Relaxed structures from a DFT study of Pd on Ge's site in GeSi3 (P-4m2)

They can include metastable forms and reference structures, such as a clean host or a free molecule. Learned potentials proposed many of the starting structures, and made any amorphous part.

A periodic cell (Ge11PdSi36, charge -2, net moment 2 μB), relaxed in DD-RSH-CAM:
48
Lattice="-3.8855 -7.7711 -5.4926 3.8855 -7.7711 5.4926 -7.7711 3.8855 5.4926" pbc="T T T"
Si -1.962 -9.743 -2.712
Si -5.815 -5.801 -2.722
Si -1.957 -5.772 -2.702
Si -1.919 -11.704 -1.404
Si -5.829 -7.765 -1.413
Si -1.916 -7.758 -1.427
Si -5.884 -3.872 -1.366
Si -1.92 -3.837 -1.374
Pd 0.011 -15.514 0.014
Ge -0.006 -11.759 0.046
Ge -3.864 -7.755 -0.016
Ge 0.004 -7.764 0.004
Ge -7.888 -3.868 -0.023
Ge -3.896 -3.867 0.004
Ge 0.007 -3.774 0.056
Si 0.001 -9.754 1.371
Si -3.875 -9.705 1.38
Si -7.811 -5.815 1.398
Si -3.888 -5.822 1.405
Si -0.001 -5.788 1.379
Si -7.812 -1.938 1.405
Si -3.864 -1.923 1.402
Si 0.009 -1.806 1.446
Si 0.01 -13.702 1.473
Si -5.817 -9.737 2.712
Si -1.934 -9.726 2.743
Si 1.928 -5.86 2.727
Si -5.852 -5.845 2.737
Si -1.936 -5.84 2.749
Si -5.838 -1.925 2.723
Si -1.922 -1.96 2.765
Si -5.967 -11.666 4.039
Si 2.113 -7.798 4.035
Si -5.856 -7.804 4.074
Si -1.901 -7.789 4.089
Si -5.834 -3.884 4.06
Si -1.957 -3.903 4.096
Si -5.852 0.023 4.072
Ge 0.127 -7.791 5.423
Ge -3.883 -7.785 5.461
Ge -3.905 -3.904 5.499
Ge 0.01 -3.902 5.49
Ge -3.896 0.006 5.483
Si -3.888 -5.861 6.886
Si 0.037 -5.867 6.869
Si -3.895 -1.939 6.884
Si -5.843 -5.832 8.206
Si -1.914 -5.82 8.195

A periodic cell (Ge11PdSi36, charge -2), relaxed in DD-RSH-CAM:
48
Lattice="-3.8855 -7.7711 -5.4926 3.8855 -7.7711 5.4926 -7.7711 3.8855 5.4926" pbc="T T T"
Si -3.937 -6.064 -3.999
Si -1.922 -9.723 -2.702
Si -5.849 -5.797 -2.705
Si -1.969 -5.808 -2.717
Si -1.939 -11.7 -1.422
Si -5.846 -7.753 -1.386
Si -1.913 -7.762 -1.392
Si -5.817 -3.849 -1.372
Si -1.915 -3.829 -1.414
Ge -0.031 -11.842 0.034
Ge -3.875 -7.765 -0.002
Ge 0.009 -7.766 0.018
Ge -7.787 -3.88 -0.036
Ge -3.856 -3.868 0.007
Si 0.012 -9.785 1.383
Si -3.896 -9.721 1.395
Si -7.779 -5.814 1.401
Si -3.892 -5.825 1.405
Si -0.009 -5.746 1.355
Si -7.807 -1.953 1.397
Si -3.866 -1.913 1.394
Si 0.077 -1.699 1.44
Si -1.938 -9.71 2.734
Si -1.941 -5.811 2.732
Si 1.89 -5.847 2.715
Si -5.838 -1.941 2.731
Si -1.898 -1.904 2.737
Si -5.822 -9.786 2.751
Si -5.847 -5.858 2.757
Si -5.861 -11.734 4.09
Si -5.873 -7.834 4.083
Si -1.957 -7.764 4.075
Si 1.995 -7.741 4.073
Si -5.831 -3.892 4.076
Si -1.939 -3.869 4.072
Si -5.826 0.017 4.065
Ge 0.031 -7.792 5.406
Ge -3.916 -7.782 5.473
Ge -3.882 -3.893 5.488
Ge 0.007 -3.901 5.487
Ge -3.898 -0.009 5.516
Ge -7.755 0.173 5.501
Si 0.022 -5.877 6.852
Si -3.884 -5.849 6.89
Si -3.901 -1.958 6.912
Si -5.839 -5.787 8.22
Si -1.894 -5.827 8.186
Pd -3.882 -3.857 10.929

A periodic cell (Ge11PdSi36), relaxed in DD-RSH-CAM:
48
Lattice="-3.8855 -7.7711 -5.4926 3.8855 -7.7711 5.4926 -7.7711 3.8855 5.4926" pbc="T T T"
Si -1.941 -9.709 -2.728
Si -5.839 -5.834 -2.729
Si -1.942 -5.83 -2.737
Si -1.951 -11.677 -1.406
Si -5.836 -7.768 -1.385
Si -1.933 -7.768 -1.392
Si -5.821 -3.88 -1.392
Si -1.946 -3.865 -1.406
Ge -0.007 -11.755 -0.003
Ge -3.885 -11.655 0.009
Ge -7.778 -7.772 0.022
Ge -3.881 -7.764 0.008
Ge 0.006 -7.771 0.014
Ge -7.777 -3.885 0.003
Ge -3.878 -3.88 0.014
Si -0.013 -13.714 1.449
Si 0.007 -9.755 1.414
Si -3.882 -9.711 1.409
Si -7.775 -5.824 1.415
Si -3.887 -5.828 1.414
Si -0.002 -5.787 1.405
Si -7.775 -1.942 1.409
Si -3.884 -1.935 1.412
Si 0.006 -1.831 1.441
Si 1.935 -5.829 2.742
Si -5.825 -9.725 2.75
Si -1.938 -9.72 2.753
Si -5.834 -5.836 2.759
Si -1.941 -5.822 2.751
Si -5.832 -1.938 2.752
Si -1.943 -1.929 2.759
Si -5.838 -11.663 4.097
Si -5.831 -7.79 4.088
Si -1.942 -7.772 4.087
Si 1.961 -7.766 4.099
Si -5.83 -3.886 4.086
Si -1.942 -3.887 4.093
Si -5.821 0.012 4.083
Ge -3.887 -7.776 5.495
Ge 0.011 -7.779 5.485
Ge -3.888 -3.887 5.499
Ge -7.768 0.096 5.479
Si -3.882 -5.834 6.899
Si 0.001 -5.835 6.894
Si -3.888 -1.95 6.909
Si -5.821 -5.826 8.237
Si -1.938 -5.822 8.235
Pd -3.883 -3.882 10.955
